r²SCAN+U+rVV10 predicts that trigonal MoCl3 (molybdenum trichloride) (P-31c, No. 163) (at T = 600 K) has a lattice thermal conductivity along the a axis within a single 100 nm grain of 2.0 W/m-K, a b-axis κph within one 100 nm crystallite of 2.0 W/m-K and a lattice thermal conductivity κL of an individual 100 nm crystallite along the c axis of 0.39 W/m-K.
r²SCAN gives trigonal SrHfTeO6 (P-31c, No. 163) a phonon contribution to the Helmholtz free energy (T = 50 K) of 67 meV per atom, a phonon contribution to the Helmholtz free energy (T = 100 K) of 65 meV per atom, a phonon contribution to the Helmholtz free energy (T = 200 K) of 55 meV per atom, a phonon contribution to the Helmholtz free energy (T = 298 K) of 37 meV per atom, a phonon contribution to the Helmholtz free energy (T = 600 K) of -52 meV per atom and a phonon contribution to the Helmholtz free energy (T = 1000 K) of -226 meV per atom.
r²SCAN gives stannite-type Cu2FeGeSe4 (at T = 300 K) a median phonon MFP for thermal transport of 140 nm, a median heat-carrier speed of 2.3 km/s and a median relaxation time of heat-carrying phonons of 64 ps.
r²SCAN+U gives orthorhombic MnSO4 (manganese sulfate) (Pmn2_1, No. 31) an O rms displacement from equilibrium along a, ⟨u_a²⟩^(1/2), at 298 K of 0.107 Å, a √⟨u_b²⟩ of O at 298 K of 0.105 Å and an rms displacement of O along c at 298 K of 0.109 Å.
r²SCAN predicts that cubic Sc4C3 (I-43d, No. 220) has a per-axis rms displacement of Sc atoms from equilibrium at 298 K of 0.067 Å and a per-axis rms displacement of C atoms from equilibrium at 298 K of 0.085 Å.
HSE06 + SOC gives trigonal Sn2TeS6 (P-31m, No. 162) an undoped electrical conductivity over relaxation time along the a axis at 900 K of 0.0034 ×10¹⁸ per Ω m s and an intrinsic σ/τ along c at 900 K of 0.0017 ×10¹⁸ per Ω m s.
r²SCAN + SOC gives perovskite barium zirconium sulfide (remark: The undoped crystal's own electrons and holes change the coefficient by 10 μV/K or more up to 10¹⁸ per cm³ at 900 K, and the second set's often at heavier doping and lower temperature too. Those values hang on the gap, and on giving electrons and holes the same relaxation time. r2SCAN usually makes a gap too narrow. HSE06 gives these bands a gap of 1.75 eV) an undoped electrical conductivity over relaxation time at 900 K of 0.0058 ×10¹⁸ per Ω m s.
r²SCAN gives tetragonal silver gallium sulfide a per-axis rms displacement of Ag atoms from equilibrium at 298 K of 0.167 Å, a per-axis rms displacement of Ga atoms from equilibrium at 298 K of 0.104 Å and a per-axis rms displacement of S atoms from equilibrium at 298 K of 0.113 Å.
r²SCAN + SOC predicts that electrons in Ag2SiO3 (P212121) (remark: The undoped crystal's own electrons and holes change the coefficient by 10 μV/K or more up to 10¹⁸ per cm³ at 900 K, and the second set's often at heavier doping and lower temperature too. Those values hang on the gap, and on giving electrons and holes the same relaxation time. r2SCAN usually makes a gap too narrow. HSE06 gives these bands a gap of 2.00 eV) has a thermopower S with 1e+18 carriers/cm³ at 900 K of -520 μV K⁻¹, a thermopower S with 1e+19 carriers/cm³ at 900 K of -353 μV K⁻¹ and a thermopower S with 1e+20 carriers/cm³ at 900 K of -169 μV K⁻¹.
r²SCAN gives marcasite-type FeSe2 (Pnnm) (at 600 K) a frequency below which phonons contribute 50% of κL of 120 cm^-1 and a frequency below which phonons contribute 90% of κL of 202 cm^-1.
r²SCAN predicts that hexagonal Ba7Cl2F12 (P-6, No. 174) has a ΔE_hull of 2 meV per atom, a cohesive energy per atom of 5.33 eV atom⁻¹ and a mass density of 5.12 g/cm³.
r²SCAN+U and HSE06 predicts that tetragonal Zn2CoO4 (P4_122, No. 91) has a max. longitudinal piezo coefficient e of 0.00 C/m2, a maximum longitudinal piezoelectric strain coefficient of 0.0 pC/N, a maximum shear piezoelectric coefficient d of 0.3 pC/N, a magnitude of the hydrostatic piezoelectric coefficient dh of 0.0 pC/N, a maximum longitudinal piezoelectric voltage coefficient of 0.0 mV m/N and a highest thickness coupling coefficient k_t² of 0.0 %.